Computed values

formula & symmetry & theory & result \\
\hline
ZrMoCN & P$\bar{3}$m1, trigonal & DFT-PBE & ΔE$_f$ -0.46 eV/atom \\
In$_2$GaSb$_3$ & Imm2, orthorhombic & DFT-r2SCAN & lowest q = 0 optical phonon frequency ν$_{opt}$ (minus sign if imaginary) 43.13 cm^-1 \\